According to HSE06 on r²SCAN geometries, an O atom (bonded to 1 Ga and 2 Zn; 3.88 Å from the defect) at an O vacancy (charge +2; the missing O was bonded to 1 In, 1 Ga and 2 Zn; nearest metals Ga at 2.4 Å, In at 2.5 Å, Zn at 2.5 Å, Zn at 2.8 Å and Ga at 3.2 Å) in amorphous InGaZnO4 of low density (5.53 g/cm³) (remark: such values missed their lab check; a learned potential made the glass) has a quadrupole coupling C_Q of ¹⁷O of 5.24 MHz.